Formula; Case; Theory; Remark; Result
hydrogen interstitial (H_i) in low-density amorphous InGaZnO₄, density 5.53 g/cc; 168-atom sample no. 6; HSE06 (relaxed in HSE06) + transition-state theory with r2SCAN prefactors; "a learned potential made the glass; the activation energy is too high, to judge by measurements"; "Ea from an Arrhenius fit of the defect diffusivity over 100–400 °C, charge state +1 1.24 eV; log10 of the diffusion pre-exponential factor D0 in cm²/s, charge state +1, 100 to 400 °C -3.1"
V_O in a-Ga-Zn-O (Ga:Zn = 1:1); 162-atom sample no. 6; HSE06 (relaxed in HSE06) + transition-state theory with r2SCAN prefactors; "a learned potential made the glass; not checked against measurements"; "Ea from an Arrhenius fit of the defect diffusivity over 100–400 °C, charge state +2 1.57 eV; log10 of the diffusion pre-exponential factor D0 in cm²/s, charge state +2, 100 to 400 °C -2.6"
oxygen vacancy in amorphous In–Ga–Zn–O (In:Ga:Zn = 1:1:2); 162-atom sample no. 4; r2SCAN + transition-state theory; "a learned potential made the glass; not checked against measurements; corrected for the glass's own relaxation"; "Ea from an Arrhenius fit of the defect diffusivity over 100–400 °C, charge state +2 1.00 eV; log10 of the diffusion pre-exponential factor D0 in cm²/s, charge state +2, 100 to 400 °C -2.0"
oxygen vacancy in amorphous In–Ga–Zn–O (In:Ga:Zn = 5:1:6); 162-atom sample no. 6; HSE06 (relaxed in HSE06) + transition-state theory with r2SCAN prefactors; "a learned potential made the glass; not checked against measurements"; "Ea from an Arrhenius fit of the defect diffusivity over 100–400 °C, charge state +2 0.85 eV; log10 of the diffusion pre-exponential factor D0 in cm²/s, charge state +2, 100 to 400 °C -1.7"
interstitial H in a non-crystalline In-Ga-Zn mixed oxide (In:Ga:Zn = 3:1:2 by moles of metal); 168-atom sample no. 4; r2SCAN + transition-state theory; "a learned potential made the glass; the activation energy is too high, to judge by measurements"; "Ea from an Arrhenius fit of the defect diffusivity over 100–400 °C, charge state +1 1.09 eV; log10 of the diffusion pre-exponential factor D0 in cm²/s, charge state +1, 100 to 400 °C -1.6"
interstitial H in a non-crystalline In-Ga-Zn mixed oxide (In:Ga:Zn = 1:3:2 by moles of metal); 168-atom sample no. 3; DD-PBE0 + transition-state theory with r2SCAN prefactors; "a learned potential made the glass; the activation energy is too high, to judge by measurements"; "Ea from an Arrhenius fit of the defect diffusivity over 100–400 °C, charge state +1 1.72 eV; log10 of the diffusion pre-exponential factor D0 in cm²/s, charge state +1, 100 to 400 °C -1.4"
interstitial H in a non-crystalline In-Ga-Zn mixed oxide (In:Ga:Zn = 3:1:1 by moles of metal); 168-atom sample no. 8; HISS + transition-state theory with r2SCAN prefactors; "a learned potential made the glass; the activation energy is too high, to judge by measurements; the highest saddle's energy is only estimated"; "Ea from an Arrhenius fit of the defect diffusivity over 100–400 °C, charge state +1 1.59 eV; log10 of the diffusion pre-exponential factor D0 in cm²/s, charge state +1, 100 to 400 °C -0.1"
hydrogen interstitial (H_i) in amorphous In-Zn oxide with In:Zn = 1:5; 150-atom sample no. 4; DD-PBE0 + transition-state theory with r2SCAN prefactors; "a learned potential made the glass; the activation energy is too high, to judge by measurements"; "Ea from an Arrhenius fit of the defect diffusivity over 100–400 °C, charge state +1 0.97 eV; log10 of the diffusion pre-exponential factor D0 in cm²/s, charge state +1, 100 to 400 °C -3.1"